First-principles data

WC run on Pt2GeSi (Pmc21), +1.6% uniaxial strain along [100] finished: D(E) averaged from about 0.2 eV below to about 0.2 eV above E_F = 0.235 states/eV per atom